DFT results

BeMn2O3 [Imm2], using the BeZn2O3 cell parameters by DFT-r2SCAN → average nearest-neighbor distance 1.737 Å, mean distance between the manganese site and the 4 closest atoms 1.988 Å
SiC2N4 [Pn-3m] by DFT-r2SCAN → heat of formation -0.2 eV per atom
ordered HfSe1.5Te0.5 [P3m1], -2.25% [1-100] uniaxial strain, lateral dimensions fixed by rVV10 → lowest Γ-point phonon frequency excluding acoustic modes (imaginary reported as negative) 21.45 cm^-1
wurtzite-kesterite Ag2ZnSnS4 by DFT-r2SCAN (remark: doubtful) → mean high-frequency relative permittivity 6.554, directionally averaged long-wavelength refractive index 2.560
LiCa2SbO [P4/mmm] by PBEsol+D3 → modulus of rigidity (Hill average) 52.57 GPa, polycrystalline Young's modulus (Hill) 123.9 GPa, elastic constant C11 144.6 GPa, elastic constant C12 28.99 GPa, elastic constant C13 33.77 GPa
ordered Rb0.5Cs0.5ZnAs [P-3m1] by DFT-HSE06 → me* 0.10 m_0
Ta4Nb4Ni3Pd [I4mm] by HISS → theoretical band gap 0.0 eV
K2MgH3F [Immm], -1% biaxial strain in the (001) plane by r2SCAN+D3(BJ) (remark: without LO-TO splitting) → highest Γ-point phonon frequency 1325 cm^-1